First-principles data

HSE06 ΔSCF on r2SCAN+rVV10 geometries predicts that a surface In atom (bonded to 5 O, and to O of the adsorbate; 1.2 Å below the adsorbate-free surface's top heavy atom; one of 2 alike) beside intact adsorbed hexafluoroacetylacetone (enol) on pristine bixbyite-type In2O3(111) (surface concentration Γ = 0.56 nm⁻²) (remark: its lab check passed, but had no case like this; its calibration, in a metal, may not carry over) has a BE(In 3d5/2) relative to E_vac of the surface prior to adsorption (single-line experimental calibration) of 449.52 eV.